Within HSE06 hybrid DFT, the calcium bismuth vanadium oxide Ca₂BiVO₆ (Cmc2₁) is found to have a calculated energy gap of 4.2 eV.
cobalt chromate (CoCrO₄) (Cmcm) was studied in r2SCAN+U, where its max. atomic moment equals 2.58 μB, its saturation magnetisation μ_0M_s equals 0.00 T and its magnetic energy difference ΔE = E_other − EFM (lowest-energy other order) equals -5 meV per magnetic atom.
Mg2VMoO6 (R3) was studied in r2SCAN meta-GGA, where its density ρ equals 4.68 g/cm³, its crystal binding energy relative to isolated atoms equals 5.65 eV per atom and its density of states at the Fermi level equals 0.17 per eV per atom.
Within r2SCAN+rVV10, BaPb2O3 (Cm) is found to have a V/N of 19 A^3/atom.
lanthanum tantalate (LaTaO₄) (C2/c) was studied in DFT (PBE), where its ΔEf equals -3.2 eV per atom.
Within r2SCAN meta-GGA, the tantalum cobalt silicide Ta₄Co₅Si₃ (Amm2) is found to have a density ρ of 12.09 g/cm³, an E_compound − E_competing phases of 47 meV atom⁻¹, a crystal binding energy relative to isolated atoms of 6.28 eV per atom and a density of states at the Fermi level of 0.66 per eV per atom.
hexagonal manganese telluride was studied in r2SCAN meta-GGA, where its density ρ equals 6.19 g/cm³ and its crystal binding energy relative to isolated atoms equals 3.31 eV per atom. Experiment gives it a density of 6 g/cm³ (hexagonal, 298 K) and a cohesive energy of 585 kJ/mol, or 3.03 eV per atom (heats of formation).
Within HSE06 hybrid DFT, Cs₂TiI₄Cl₂ (I4/mmm) is found to have a calculated energy gap of 1.7 eV.
Within r2SCAN meta-GGA, Na3GdO3 (I4132) is found to have a density ρ of 4.06 g/cm³, an E_compound − E_competing phases of 76 meV atom⁻¹ and a crystal binding energy relative to isolated atoms of 4.45 eV per atom.
VNi6Si (P4/mmm) was studied in r2SCAN meta-GGA, where its net spin moment equals 0.1 Bohr magnetons per atom.
Si(BO₃)Cl (R3) was studied in optB86b-vdW, where its V/N equals 17 A^3/atom.
MnNi6AlH (P4mm) was studied in r2SCAN meta-GGA, where its density ρ equals 7.98 g/cm³, its E_compound − E_competing phases equals 18 meV atom⁻¹, its crystal binding energy relative to isolated atoms equals 4.41 eV per atom and its density of states at the Fermi level equals 0.51 per eV per atom.
Y4ScNi2BiF (I4/mcm) was studied in r2SCAN meta-GGA (remark: the magnetic order is undecided), where its net spin moment equals 0.3 Bohr magnetons per atom.
the indium aluminum arsenide InAl₃As₄ (Pmn2₁) was studied in HSE06 hybrid DFT, where its calculated energy gap equals 2.1 eV.
the sodium aluminum chromium oxide Na₃AlCr₂O₆ (Cm) was studied in DFT (PBE), where its ΔEf equals -2.1 eV per atom.
Within DFT (PBE), ZnV2O4 (Fd-3m) is found to have a net spin moment of 0.0 Bohr magnetons per atom.
the radium barium tantalum oxide RaBa₃Ta₂O₉ (P3) was studied in DFT (PBEsol), where its density ρ equals 7.67 g/cm³.
the silver tantalum selenide Ag₃TaSe₄ (I-42m) was studied in vdW-DF-cx, where its net spin moment equals 0.0 Bohr magnetons per atom.
Within HSE06 hybrid DFT, Pb2ThO4 (I4/mmm) is found to have a calculated Eg^dir of 2.89 eV.
magnesium bromide (MgBr₂) (P-3m1) was studied in r2SCAN+rVV10, where its net spin moment equals 0.0 Bohr magnetons per atom.
Be₄P₂Se (I-4m2) was studied in r2SCAN+rVV10, where its ΔEf equals -0.5 eV per atom.
the sodium lead copper fluoride NaPbCu₂F₇ (Cc) was studied in a study of an altermagnet's splitting in HSE06 (with r2SCAN's k-mesh correction) (remark: from a coarse k-mesh), where its mean AM spin splitting at the HSE06 level equals 0.041 eV.
Cu₃I₂Cl (C2/m) was studied in HSE06+D3, where its calculated energy gap equals 2.9 eV.
intermetallic SrCa₃Cu (Cmcm) was studied in DFT (PBE), where its V/N equals 37 A^3/atom.